DFT results

Within optB88-vdW//rev-vdW-DF2, Mo(CH2CHCHCH2)2(a) → Mo(CH2CHCHCH2)(CH2CHCHCH)(a) + H(a) on the Mo(110) facet (remark: the same calculation in rev-vdW-DF2 missed its lab check) is found to have a forward barrier Ea,fwd, referenced to the adsorbed reactant of 0.62 eV.

Within r2SCAN+rVV10//rev-vdW-DF2, dissociation of adsorbed Rh(hfac)(CO)2 into adsorbed Rh(hfac)(CO) and adsorbed CO on Rh(111) carrying 15.9 preadsorbed Zn atoms per nm² (1.57 nm² cell, hfac: hexafluoroacetylacetonate) (remark: the same calculation in rev-vdW-DF2 missed its lab check on clean surfaces' barriers; the barrier may be too high, as the path starts above the reactants' lowest state; the slab's lower magnetic state isn't used) is found to have a forward barrier Ea,fwd, referenced to the adsorbed reactant of 1.10 eV, an ETS − E(gas-phase reactant) of -0.47 eV and a coverage-induced shift of the transition-state energy from its clean-surface value, both relative to the gas phase of 3.35 eV.

Within rev-vdW-DF2, the reaction Co(tmeda)Cl2* → Co(CH3N(CH2)CH2CH2N(CH3)CH3)Cl2* + H* on Si-terminated CoSi2(111) precovered with 2.7 N(CH3)2 per nm² (1.49 nm² cell, tmeda: tetramethylethylenediamine) (remark: this method missed its lab check on clean surfaces' barriers; a bond is so stretched that an adsorbate may be little more than its pieces; includes a transfer of charge that depends on the cell, and is probably overstated; further bonds break past the saddle) is found to have a forward barrier Ea,fwd, referenced to the adsorbed reactant of 1.94 eV.

the reaction Zr(cyclo[C(CH2)CHCHCHCH])* → Zr* + cyclo[C(CH2)CHCHCHCH]* on Si-terminated ZrSi2(021) (axes c < a < b) was studied in optB88-vdW//rev-vdW-DF2 (remark: the same calculation in rev-vdW-DF2 missed its lab check; a much lower path may exist), where its forward barrier Ea,fwd, referenced to the adsorbed reactant equals 2.40 eV.

the decomposition of SiHCH2CHCH2* into SiCH2CHCH2* and H* over Ni/Si-terminated NiSi(010) (lattice constants ordered b < a < c) was studied in rev-vdW-DF2 (remark: this method missed its lab check), where its forward barrier Ea,fwd, referenced to the adsorbed reactant equals 0.57 eV.

Within optB88-vdW//rev-vdW-DF2, CH2CHCH(a) → CHCHCH(a) + H(a) on the Ir(100) facet (remark: the same calculation in rev-vdW-DF2 missed its lab check) is found to have a forward barrier Ea,fwd, referenced to the adsorbed reactant of 0.10 eV.

Within rev-vdW-DF2, H–I bond cleavage in adsorbed HI, leaving H* and I*, on Mo5Si3(110) with Si termination (remark: this method missed its lab check) is found to have a forward barrier Ea,fwd, referenced to the adsorbed reactant of 0.07 eV and an ETS − E(gas-phase reactant) of -0.44 eV.

Within rev-vdW-DF2, CH3CH2CH2CH2* → CH3CH2CH2CH* + H* on Si-terminated HfSi(210) (b < c < a) (remark: this method missed its lab check) is found to have a forward barrier Ea,fwd, referenced to the adsorbed reactant of 0.76 eV.

the reaction HCOOH* → HCO* + OH* on Ru(0001) precovered with 1.3 (Cp) per nm² (1.59 nm² cell) was studied in r2SCAN+rVV10//rev-vdW-DF2 (remark: the same calculation in rev-vdW-DF2 missed its lab check on clean surfaces' barriers), where its forward barrier Ea,fwd, referenced to the adsorbed reactant equals 0.18 eV.

the reaction SiF2(CH3)2* → SiF(CH3)2* + F* on Pt(111) was studied in rev-vdW-DF2 (remark: this method missed its lab check), where its forward barrier Ea,fwd, referenced to the adsorbed reactant equals 1.23 eV and its ETS − E(gas-phase reactant) equals 0.83 eV.

Within r2SCAN+rVV10//rev-vdW-DF2, the elementary step Al(C2H5)3* → Al(C2H5)2* + C2H5* on NiAl(110) (Al/Ni termination) precovered with 2.1 PF3 per nm² (periodic surface cell of 0.94 square nanometres) (remark: the same calculation in rev-vdW-DF2 missed its lab check on clean surfaces' barriers) is found to have a forward barrier Ea,fwd, referenced to the adsorbed reactant of 0.04 eV, an ETS − E(gas-phase reactant) of -1.25 eV and a coverage-induced shift of the transition-state energy from its clean-surface value, both relative to the gas phase of -0.07 eV.

the dissociation of adsorbed CH3O into adsorbed CH3 and O on the Al/Ru-terminated RuAl(110) surface was studied in r2SCAN+rVV10//rev-vdW-DF2 (remark: the same calculation in rev-vdW-DF2 missed its lab check; the slab's lower magnetic state isn't used), where its forward barrier Ea,fwd, referenced to the adsorbed reactant equals 1.11 eV.

Within RPBE//rev-vdW-DF2, AlClI(ads) → AlCl(ads) + I(ads) on Al-terminated Ni2Al3(10-11) is found to have a forward barrier Ea,fwd, referenced to the adsorbed reactant of 0.16 eV.

Within optB88-vdW//rev-vdW-DF2, the reaction CO* → C* + O* on Si-terminated NbSi2(10-12) precovered with 13.7 Si per nm² (periodic surface cell of 1.53 square nanometres) (remark: the same calculation in rev-vdW-DF2 missed its lab check on clean surfaces' barriers; the surface itself rearranges; the layer has a lower arrangement that the search missed) is found to have a forward barrier Ea,fwd, referenced to the adsorbed reactant of 0.75 eV.

Within optB88-vdW//rev-vdW-DF2, the reaction Cu(CF3C(O)CC(CF3)O)(cod)* → Cu(cod)* + CF3C(O)CC(CF3)O* on Al/Cu-terminated η2-CuAl(001) (axes b < c < a) (cod: 1,5-cyclooctadiene) (remark: the same calculation in rev-vdW-DF2 missed its lab check) is found to have a forward barrier Ea,fwd, referenced to the adsorbed reactant of 0.24 eV.

Within r2SCAN+rVV10//rev-vdW-DF2, cleavage of Al(CH3)3Br* into Al(CH3)3* + Br* on a D0₂₃ ZrAl3(110) slab terminated by Al (remark: the same calculation in rev-vdW-DF2 missed its lab check; only an estimate, as no saddle converged) is found to have a forward barrier Ea,fwd, referenced to the adsorbed reactant of 0.10 eV.